Simulation summary

When Ge incorporated on the Ni sublattice in FeNi₂S₄ (I4₁/amd, #141) (substitution level 1/8) is calculated with DFT (r2SCAN) (remark: doubtful: it includes the strain energy of another functional's geometry), the substitutional energy is 0.96 eV.

When Ti₃B₄(100) surface (Immm, #71) (4.5-Å-thick slab) is calculated with DFT (r2SCAN), the surface energy γ is 3.59 J/m2.

When CaLa₂CSn (P4/mmm, #123) is calculated with DFT (r2SCAN), the near-Fermi-level density of states (DOS, window half-width ≈ 0.4 eV) is 0.282 states/eV per atom.

We ran DFT (r2SCAN) on Ag incorporated on the Hg sublattice in Mg₃HgZn₂Te₆ (P3m1, #156) (substitution level 1/4) and found that its a is 4.468 Å, its cell parameter along the c axis is 22.29 Å, its average of the 4 shortest interatomic distances from the doping site is 2.757 Å and its volume change per atom is -0.634 %.